First-principles data

formula  space group  functional  net spin moment [μ_B/atom]
PuSrRb<sub>2</sub>Br<sub>8</sub>  P-1, no. 2  r2SCAN+U  0.33
Ru<sub>2</sub>Ca  P6<sub>3</sub>/mmc, no. 194  r2SCAN  0.32
MnZr<sub>3</sub>  P4/mmm, no. 123  r2SCAN  0.00
FeTi<sub>4</sub>Si  P4/mcc, no. 124  r2SCAN  0.00
CaFe2(HPO4)(PO4)2  P21/c  r2SCAN+U  0.00
Mn4NiPt5  Pmmm  r2SCAN  0.00
Ba4SrIr3O12  C2/m  r2SCAN  0.00
Li2Co(CO3)2·4H2O  C2/c  r2SCAN+U+rVV10  0.00
CrCu<sub>2</sub>YSr<sub>2</sub>O<sub>8</sub>  P4/mmm, no. 123  r2SCAN+U  0.00
Ba2RhIn  Cm  r2SCAN+rVV10  0.11
FeV<sub>3</sub>Zr<sub>2</sub>  P6<sub>3</sub>/mmc, no. 194  r2SCAN  0.00
Mn<sub>5</sub>Ge  Cmmm, no. 65  r2SCAN  0.40
NpKS<sub>3</sub>  Pm-3m, no. 221  r2SCAN+rVV10  0.40
MnZnSr<sub>2</sub>O<sub>2</sub>S<sub>2</sub>  P3m1, no. 156  r2SCAN  0.00
AlFe<sub>3</sub>C  R-3m, no. 166  r2SCAN  0.00
Mn<sub>3</sub>K<sub>2</sub>Br<sub>8</sub>  C2/m, no. 12  r2SCAN+U+rVV10  0.00
PuLaH<sub>2</sub>Cl<sub>4</sub>  P-6m2, no. 187  r2SCAN+rVV10  0.00
Au<sub>12</sub>Cu<sub>6</sub>Ni  R-3, no. 148  r2SCAN  0.00
AmCo<sub>2</sub>Sr<sub>3</sub>O<sub>8</sub>  P1, no. 1  r2SCAN+U  0.64
MnMg<sub>3</sub>K<sub>4</sub>F<sub>12</sub>  Im-3m, no. 229  r2SCAN+U  0.25
GaCoMg<sub>2</sub>Ba  P4/mmm, no. 123  r2SCAN  0.00
Y2MnIr3Ge4  P-4m2  r2SCAN  0.00
VNi<sub>3</sub>Se<sub>2</sub>S<sub>2</sub>  Cmm2, no. 35  r2SCAN  0.37
Rh<sub>3</sub>Co<sub>7</sub>  C2/m, no. 12  r2SCAN  1.68